Simulation summary

| compound | space group | system | method | remark | result |
|---|---|---|---|---|---|
| cubic BAs | - | Bi substitutional on B (Bi_B), charge +2, atom: B with 4 As at 2.05 to 2.08 Å, 3.5 Å from the defect | HSE06 ΔSCF on r2SCAN geometries | such values missed their lab check, which had only other elements; one k-point can split like atoms by about 0.3 eV | B 1s core-level binding energy shift from the defect-free crystal 0.88 eV |
| beta-Ga2O3 | C2/m, no. 12 | K substitutional on Ga (K_Ga), charge +2, spin 2, on the Ga site with 4 O at a mean 1.84 Å, about C1 symmetry, nucleus: O with 2 Ga at 1.87 to 1.96 Å and 1 K at 2.36 Å, 3.69 Å from the atom with the most spin | r2SCAN on HSE06 geometries | a lower, rearranged state exists; the ground state is unsure | eQV_zz/h at the ¹⁷O nucleus -11.4 MHz; spin density integrated over the atom's Voronoi cell 0.737 electrons |